Computed values

AlGaAs2 (P4/mmm) was studied in r2SCAN (remark: doubtful), where its ΔH$_{mix}$ relative to AlAs (Fm$\bar{3}$m) and GaAs (Fm$\bar{3}$m) equals 3.861 meV per atom.

ordered Al$_{0.75}$Ga$_{0.25}$As (Pm$\bar{3}$m) was studied in PBE (remark: doubtful), where its ΔH$_{mix}$ relative to AlAs (Fm$\bar{3}$m) and GaAs (Fm$\bar{3}$m) equals 2.893 meV per atom.